Calculated properties

ωB97M-V/SMD//B3LYP-D4 run on aqueous cleavage of the Si-N bond of Si(SiH3)2(NH2)-NHSiH3 (a cluster model of silicon-rich nitride) by F⁻, 3 further explicit waters, etchant at 1 mol/L, associative path (remark: this method missed its lab check; no saddle was found, so a constrained structure stands in for it) finished: electronic energy of the third transition state relative to the separated reactants (Si-N breaks) = 13.9 kJ/mol
r2SCAN+rVV10 run on (101) surface of α-cristobalite SiO2 with 4.9 Q³ silanols per nm², reaction O-SiH3* + HCOOH → O-SiH2(O2CH)* + H2 (co-reactant's ligand exchange; following O-H* + SiH3(NiPr2) → O-SiH3* + HNiPr2; the grafted Si is bonded to one O of the surface), 1.63 nm² cell finished: H-H distance at the transition state (a bond that the reaction forms) = 1.03 Å, Si-O distance at the transition state (a bond that the reaction forms) = 1.83 Å, O-H distance at the transition state (a bond that the reaction breaks) = 1.18 Å, Si-H distance at the transition state (a bond that the reaction breaks) = 1.65 Å, lower bound on the transition state's imaginary frequency = 725 cm-1
harmonic transition-state theory on optB88-vdW//rev-vdW-DF2 run on surface reaction SiH4* → SiH3* + H* on CsCl-type RuSi (110), Ru/Si-terminated, carrying 13.4 O per nm² beforehand, 0.97 nm² cell (remark: the same calculation in rev-vdW-DF2 missed its lab check on clean surfaces' barriers; the layer has a lower arrangement that the search missed; the surface itself rearranges; counts from the reactant's rearranged layer; the top may be too high, as its layer is in a higher form than the reactant's; may include a further rebuilding of the surface; DFT didn't follow the whole path; an earlier saddle may be higher) finished: log10 of the reaction probability per collision from the gas (300 °C, if the layer doesn't block it) = -7.0
rev-vdW-DF2//r2SCAN+rVV10 run on rearranged form of bare β-Si3N4(0001), after replacing 2.7 N per nm² by 3 Br each, reaction N(surface) + 3/2 Br2(g) → 3 Br(surface) + 1/2 N2(g), 1.50 nm² cell (remark: not checked against measurements; a rebuilt layer, which a real surface needn't reach; its edge-sharing tetrahedra may be unusually reactive) finished: mean reaction energy (from zero up to this coverage) = -5.04 eV
DFT-r2SCAN run on amorphous In-Ga oxide (In:Ga = 1:2), O atom (bonded to 2 In and 1 Ga; to 3 In and 1 Ga without the defect; 2.07 Å from the defect) at an O vacancy (charge +2; the missing O was bonded to 2 In and 2 Ga; nearest metals Ga at 2.3 Å, In at 2.4 Å, Ga at 2.4 Å, In at 2.4 Å and Ga at 3.3 Å) (remark: not checked against measurements; a learned potential made the glass; without the cell's charged background, about 0.2 eV higher per unit of positive charge; with the core hole its sign may differ) finished: initial-state O 1s binding-energy shift (relative to its element's mean in the defect-free film) = 0.09 eV, initial-state O 1s binding-energy shift (relative to the same atom without the defect) = 0.23 eV
harmonic transition-state theory on RPBE//rev-vdW-DF2 run on breakdown of Al(CH3)3Cl already adsorbed on tungsten (110) into Al(CH3)2Cl* and CH3* (remark: a bond is so stretched that an adsorbate may be little more than its pieces) finished: log10 of the forward rate constant in s⁻¹ (200 °C) = 12.3, log10 of the forward rate constant in s⁻¹ (300 °C) = 12.3, log10 of the forward rate constant in s⁻¹ (400 °C) = 12.4
DFT-r2SCAN run on 4H-SiC in P63mc, B on C's site next to a vacancy of C, on the quasi-cubic site of C and the quasi-cubic site of C, net spin 0 μB at charge +1 and 1 μB at charge 0 finished: mass-weighted displacement ΔQ between the charge states (+1/0) = 1.69 amu^½ Å, largest displacement of an atom between the charge states (+1/0) = 0.15 Å
binary-encounter-Bethe (BEB) theory on G0W0 levels//ωB97X-D3(BJ) run on gaseous W(C6H6)(CO)2, name: (benzene)dicarbonyltungsten (remark: not checked against measurements) finished: peak total electron-impact ionization cross section = 27.9 Å², electron energy at the peak of the ionization cross section = 72 eV
DFT-r2SCAN run on amorphous gallium zinc oxide with an atomic Ga:Zn ratio of 1:2, Zn atom (bonded to 4 O; 3.78 Å from the defect) at an O vacancy (charge +2; the missing O was bonded to 2 Ga and 1 Zn; nearest metals Zn at 2.8 Å, Ga at 2.9 Å, Ga at 3.0 Å, Zn at 3.0 Å and Ga at 3.3 Å) (remark: not checked against measurements; a learned potential made the glass; includes a lasting rearrangement of the glass; without the cell's charged background, about 0.2 eV higher per unit of positive charge; with the core hole its sign may differ) finished: initial-state Zn 1s binding-energy shift (relative to its element's mean in the defect-free film) = -0.01 eV, initial-state Zn 1s binding-energy shift (relative to the same atom without the defect) = 0.05 eV
DD-PBE0 on HSE06 geometries run on wurtzite gallium nitride, calcium substituting for gallium next to scandium substituting for gallium, charge 0, spin 1/2, about C1 symmetry, nucleus: Sc with 4 N at 2.01 to 2.08 Å, part of the defect, 4.9 Å from the atom with the most spin (remark: transition-metal guests' couplings missed their lab check) finished: isotropic ⁴⁵Sc hyperfine coupling a = -0.10 MHz, axial ⁴⁵Sc hyperfine coupling b (A∥ = a + 2b) = 0.12 MHz
DFT-r2SCAN run on amorphous gallium zinc oxide with an atomic Ga:Zn ratio of 1:1, O atom (bonded to 1 Ga and 2 Zn at 1.82 to 2.01 Å), defect-free, quenched sample 6 (remark: such values missed their lab check; a learned potential made the glass) finished: quadrupole coupling C_Q of ¹⁷O = 3.44 MHz, field-gradient asymmetry η = 0.41
rev-vdW-DF2 run on the reaction cyclo[CH(SiH)CHCHCHCH]* → (Cp)* + SiH* on Si/Ti-terminated Ti5Si3(0001) (remark: the program warned about an electronic state) finished: Si-C distance in the transition state (breaking bond) = 2.44 Å, magnitude of the transition state's imaginary frequency (rigid slab) = 199 cm-1, net Bader charge on the adsorbate in the transition state = -1.11 e, zero-point correction to the forward barrier = -0.05 eV